Computed values

We ran HSE06 on r²SCAN geometries on an excess Rh atom in non-crystalline In$_{2}$O$_{3}$ (midgap Fermi level) (remark: not checked against measurements; a learned potential made the glass; charge or spin leaves the guest in some cells; an electronic state is unsure) and found that its lowest-energy charge state is 3 e.